{"compound": "CuSnGeTe3", "space_group": "P21/m", "method": "r2SCAN+rVV10", "number of 3d electrons per copper atom in filled states": 9.8, "band center ε_3d − E_F of occupied Cu states [eV]": -2.70, "number of 5s electrons per tin atom in filled states": 1.8, "band center ε_5s − E_F of occupied Sn states [eV]": -6.17, "number of 5p electrons per tin atom in filled states": 2.0, "number of 4s electrons per germanium atom in filled states": 1.8}
{"compound": "C17H15NO4", "space_group": "P1", "method": "r2SCAN+rVV10", "number of 2p electrons per carbon atom in filled states": 2.8, "occupied C 2p band center relative to the valence band maximum [eV]": -4.18, "number of 1s electrons per hydrogen atom in filled states": 0.7, "occupied H 1s band center relative to the valence band maximum [eV]": -5.17, "number of 2p electrons per oxygen atom in filled states": 4.5, "occupied O 2p band center relative to the valence band maximum [eV]": -3.27}
{"compound": "WMoRh2", "space_group": "Pmm2", "method": "r2SCAN", "number of 5d electrons per tungsten atom in filled states": 4.8, "band center ε_5d − E_F of occupied W states [eV]": -2.74, "number of 4d electrons per molybdenum atom in filled states": 5.2, "band center ε_4d − E_F of occupied Mo states [eV]": -2.56, "number of 4d electrons per rhodium atom in filled states": 8.1, "band center ε_4d − E_F of occupied Rh states [eV]": -3.20}
{"compound": "La2Pt3AuZn4", "space_group": "P-4m2", "method": "r2SCAN", "number of 5d electrons per lanthanum atom in filled states": 2.3, "band center ε_5d − E_F of occupied La states [eV]": -2.82, "number of 4f electrons per lanthanum atom in filled states": 0.2, "band center ε_4f − E_F of occupied La states [eV]": -2.19, "number of 5d electrons per platinum atom in filled states": 9.2, "band center ε_5d − E_F of occupied Pt states [eV]": -3.30}
{"compound": "Sr3Cu2O6", "space_group": "I4/mmm", "method": "r2SCAN", "number of 3d electrons per copper atom in filled states": 9.0, "band center ε_3d − E_F of occupied Cu states [eV]": -3.68, "number of 2p electrons per oxygen atom in filled states": 5.2, "band center ε_2p − E_F of occupied O states [eV]": -2.47}
{"compound": "La3OsO7", "space_group": "Cmcm", "method": "r2SCAN", "number of 5d electrons per lanthanum atom in filled states": 1.1, "occupied La 5d band center relative to the valence band maximum [eV]": -3.27, "number of 4f electrons per lanthanum atom in filled states": 0.2, "occupied La 4f band center relative to the valence band maximum [eV]": -2.26, "number of 5d electrons per osmium atom in filled states": 5.3, "occupied Os 5d band center relative to the valence band maximum [eV]": -4.16}
{"compound": "Ho2OSeF2", "space_group": "P63/m", "method": "r2SCAN", "number of 5d electrons per holmium atom in filled states": 1.3, "occupied Ho 5d band center relative to the valence band maximum [eV]": -4.02, "number of 2p electrons per oxygen atom in filled states": 4.9, "occupied O 2p band center relative to the valence band maximum [eV]": -3.05, "number of 4p electrons per selenium atom in filled states": 4.7, "occupied Se 4p band center relative to the valence band maximum [eV]": -1.37}
{"compound": "CaAcAl3O7", "space_group": "P21", "method": "r2SCAN", "number of 2p electrons per oxygen atom in filled states": 5.2, "occupied O 2p band center relative to the valence band maximum [eV]": -1.86}
{"compound": "RbTl2CdBr5", "space_group": "I4/mcm", "method": "r2SCAN+rVV10", "number of 4p electrons per rubidium atom in filled states": 6.0, "occupied Rb 4p band center relative to the valence band maximum [eV]": -9.76, "number of 6s electrons per thallium atom in filled states": 1.9, "occupied Tl 6s band center relative to the valence band maximum [eV]": -3.64, "number of 6p electrons per thallium atom in filled states": 0.9, "number of 4d electrons per cadmium atom in filled states": 10}
{"compound": "C16H16Np", "space_group": "P21/c", "method": "r2SCAN+rVV10", "number of 6d electrons per neptunium atom in filled states": 1.9, "number of 5f electrons per neptunium atom in filled states": 4.0, "occupied Np 5f band center relative to the valence band maximum [eV]": -0.31, "number of 2p electrons per carbon atom in filled states": 3.2, "occupied C 2p band center relative to the valence band maximum [eV]": -5.76, "number of 1s electrons per hydrogen atom in filled states": 0.7}
{"compound": "MgPt2In", "space_group": "Pmm2", "method": "r2SCAN", "number of 5d electrons per platinum atom in filled states": 9.2, "band center ε_5d − E_F of occupied Pt states [eV]": -3.44, "number of 5s electrons per indium atom in filled states": 1.1, "band center ε_5s − E_F of occupied In states [eV]": -7.24, "number of 5p electrons per indium atom in filled states": 2.5, "band center ε_5p − E_F of occupied In states [eV]": -4.43}
{"compound": "BaAuGe", "space_group": "P-6m2", "method": "r2SCAN", "number of 5p electrons per barium atom in filled states": 6.0, "band center ε_5p − E_F of occupied Ba states [eV]": -13.43, "number of 5d electrons per gold atom in filled states": 9.7, "band center ε_5d − E_F of occupied Au states [eV]": -4.59, "number of 4s electrons per germanium atom in filled states": 1.7, "band center ε_4s − E_F of occupied Ge states [eV]": -7.96}
{"compound": "Ti5SiSb3", "space_group": "P63/mcm", "method": "r2SCAN", "number of 3d electrons per titanium atom in filled states": 3.1, "band center ε_3d − E_F of occupied Ti states [eV]": -2.00, "number of 3p electrons per silicon atom in filled states": 3.0, "band center ε_3p − E_F of occupied Si states [eV]": -3.74, "number of 5s electrons per antimony atom in filled states": 1.5, "band center ε_5s − E_F of occupied Sb states [eV]": -10.69}
{"compound": "C11H9N3O4", "space_group": "P21/m", "method": "r2SCAN+rVV10", "number of 2p electrons per nitrogen atom in filled states": 3.5, "occupied N 2p band center relative to the valence band maximum [eV]": -4.64}
{"compound": "C21H21OP", "space_group": "R3", "method": "r2SCAN+rVV10", "number of 2p electrons per carbon atom in filled states": 3.0, "occupied C 2p band center relative to the valence band maximum [eV]": -4.16, "number of 1s electrons per hydrogen atom in filled states": 0.7, "occupied H 1s band center relative to the valence band maximum [eV]": -5.18, "number of 3p electrons per phosphorus atom in filled states": 1.7, "occupied P 3p band center relative to the valence band maximum [eV]": -4.62}
{"compound": "LuNiAl4", "space_group": "Cmcm", "method": "r2SCAN", "number of 5d electrons per lutetium atom in filled states": 2.5, "band center ε_5d − E_F of occupied Lu states [eV]": -2.75, "number of 4f electrons per lutetium atom in filled states": 14, "band center ε_4f − E_F of occupied Lu states [eV]": -5.01, "number of 3d electrons per nickel atom in filled states": 8.9, "band center ε_3d − E_F of occupied Ni states [eV]": -2.68}
{"compound": "BaAg2HfS4", "space_group": "I222", "method": "r2SCAN+rVV10", "number of 4d electrons per silver atom in filled states": 9.8, "occupied Ag 4d band center relative to the valence band maximum [eV]": -4.41, "number of 5p electrons per barium atom in filled states": 6.0, "occupied Ba 5p band center relative to the valence band maximum [eV]": -13.56, "number of 5d electrons per hafnium atom in filled states": 2.7, "number of 3p electrons per sulfur atom in filled states": 4.9}
{"compound": "Ca4Co3In16", "space_group": "P4/mmm", "method": "r2SCAN", "number of 3d electrons per cobalt atom in filled states": 8.0, "band center ε_3d − E_F of occupied Co states [eV]": -1.33, "number of 5s electrons per indium atom in filled states": 1.2, "band center ε_5s − E_F of occupied In states [eV]": -5.40, "number of 5p electrons per indium atom in filled states": 2.2, "band center ε_5p − E_F of occupied In states [eV]": -2.90}
{"compound": "C8H18N4O6", "space_group": "P21/c", "method": "r2SCAN+rVV10", "number of 2p electrons per carbon atom in filled states": 2.4, "occupied C 2p band center relative to the valence band maximum [eV]": -5.24, "number of 1s electrons per hydrogen atom in filled states": 0.6, "occupied H 1s band center relative to the valence band maximum [eV]": -5.46, "number of 2p electrons per oxygen atom in filled states": 4.7, "occupied O 2p band center relative to the valence band maximum [eV]": -3.55}
{"compound": "PtGaO4", "space_group": "I41md", "method": "r2SCAN", "number of 5d electrons per platinum atom in filled states": 7.3, "band center ε_5d − E_F of occupied Pt states [eV]": -4.52, "number of 4s electrons per gallium atom in filled states": 0.5, "band center ε_4s − E_F of occupied Ga states [eV]": -6.37, "number of 4p electrons per gallium atom in filled states": 0.7, "band center ε_4p − E_F of occupied Ga states [eV]": -4.52}
{"compound": "LiPbCeSe3", "space_group": "P21/m", "method": "r2SCAN+rVV10", "number of 6s electrons per lead atom in filled states": 1.9, "occupied Pb 6s band center relative to the valence band maximum [eV]": -7.66, "number of 6p electrons per lead atom in filled states": 1.6, "number of 5d electrons per cerium atom in filled states": 1.7, "number of 4f electrons per cerium atom in filled states": 1.2, "occupied Ce 4f band center relative to the valence band maximum [eV]": -0.22}
{"compound": "α-Ca3N2", "method": "r2SCAN", "number of 2p electrons per nitrogen atom in filled states": 4.9, "occupied N 2p band center relative to the valence band maximum [eV]": -0.57}
{"compound": "CaNiRuGe2", "space_group": "I-4m2", "method": "r2SCAN", "number of 4p electrons per germanium atom in filled states": 3.1, "band center ε_4p − E_F of occupied Ge states [eV]": -3.52}
{"compound": "Ba2ScGaSe5", "space_group": "Cmc21", "method": "r2SCAN+rVV10", "number of 4p electrons per selenium atom in filled states": 5.0, "occupied Se 4p band center relative to the valence band maximum [eV]": -1.73}
{"compound": "TbNiSi2", "space_group": "Cmcm", "method": "r2SCAN", "number of 5d electrons per terbium atom in filled states": 2.4, "band center ε_5d − E_F of occupied Tb states [eV]": -2.96, "number of 3d electrons per nickel atom in filled states": 8.9, "band center ε_3d − E_F of occupied Ni states [eV]": -2.68, "number of 3p electrons per silicon atom in filled states": 2.9, "band center ε_3p − E_F of occupied Si states [eV]": -3.78}
{"compound": "Ag2AsO4", "space_group": "Fddd", "method": "r2SCAN", "number of 2p electrons per oxygen atom in filled states": 5.0, "band center ε_2p − E_F of occupied O states [eV]": -3.79}
{"compound": "Aurivillius-phase SrBi4Ti4O15", "space_group": "Cmc21", "method": "r2SCAN", "number of 6s electrons per bismuth atom in filled states": 1.8, "occupied Bi 6s band center relative to the valence band maximum [eV]": -8.00, "number of 6p electrons per bismuth atom in filled states": 1.3, "occupied Bi 6p band center relative to the valence band maximum [eV]": -3.52, "number of 3d electrons per titanium atom in filled states": 2.0, "occupied Ti 3d band center relative to the valence band maximum [eV]": -3.12}
{"compound": "Ca4CuGa3", "space_group": "Pmm2", "method": "r2SCAN", "number of 3d electrons per copper atom in filled states": 9.8, "band center ε_3d − E_F of occupied Cu states [eV]": -3.09, "number of 4s electrons per gallium atom in filled states": 1.5, "band center ε_4s − E_F of occupied Ga states [eV]": -6.00, "number of 4p electrons per gallium atom in filled states": 3.0, "band center ε_4p − E_F of occupied Ga states [eV]": -1.65}
{"compound": "Zn9GaAl2", "space_group": "P4/mmm", "method": "r2SCAN", "number of 3p electrons per aluminum atom in filled states": 3.3, "band center ε_3p − E_F of occupied Al states [eV]": -4.23}
{"compound": "Y6CuAl5", "space_group": "Cmmm", "method": "r2SCAN", "number of 4d electrons per yttrium atom in filled states": 2.2, "band center ε_4d − E_F of occupied Y states [eV]": -1.97, "number of 3d electrons per copper atom in filled states": 9.7, "band center ε_3d − E_F of occupied Cu states [eV]": -2.78, "number of 3p electrons per aluminum atom in filled states": 2.2, "band center ε_3p − E_F of occupied Al states [eV]": -2.04}
{"compound": "C15H11N5O", "space_group": "P-1", "method": "r2SCAN+rVV10", "number of 2p electrons per nitrogen atom in filled states": 3.1, "occupied N 2p band center relative to the valence band maximum [eV]": -4.18}
{"compound": "HfTeO5", "space_group": "C2/c", "method": "r2SCAN", "number of 2p electrons per oxygen atom in filled states": 5.0, "occupied O 2p band center relative to the valence band maximum [eV]": -2.95}